Computed values

With WC, we obtain for a vanadium-on-Mo substitution (site 2 of 2) in triclinic NaMoO₂ [P1̄] (on 1 of 8 sublattice sites) a density of states within about 0.4 eV of the Fermi energy of 0.209 states/eV per atom.
Calculations on cubic TaIrNi₄ [F4̄3m] with WC yield a density of states within about 0.4 eV of the Fermi energy of 1.093 states/eV per atom.
Calculations on Mn substituting for Ge (site 1 of 5) in Ge7C [Pmm2] (1 in 56) with DFT-r2SCAN yield a substitutional energy of 1.00 eV.
With DFT-r2SCAN, we obtain for Cs6Na2Pb7Sb [P1] (far pair) (remark: doubtful) an energy change ΔE on forming the pair from isolated defects of 0.094 eV.
With DFT (LDA), we obtain for a neutral N vacancy (site 2 of 7) in Ga4Al4N7As [Cm] (32-atom cell) a density of states within about 0.4 eV of the Fermi energy of 0.081 states/eV per atom.
With DFT-PBEsol, we obtain for orthorhombic LiZn₇Ag₆ [Amm2] (remark: doubtful: it relaxed to a cell whose proportions differ from the given one's by over 8%) a volume per atom of 14.9 Å3/atom.
With DFT (LDA), we obtain for a Bi-on-S substitution (next to 1 Sb) in a sheet of SbS₂ (on 1 of 20 sublattice sites) (remark: doubtful: the cells may differ in a second way, such as a distortion that only some of them made, so their differences needn't come from the stated change) an electron affinity χ of 4.83 eV.
With r2SCAN+D3(BJ), we obtain for an atomically thin sheet of rhombohedral HfS₂ (hafnium disulfide) [R3̄m] (2-layer-thick film) an E_vac − E_VBM of 6.69 eV.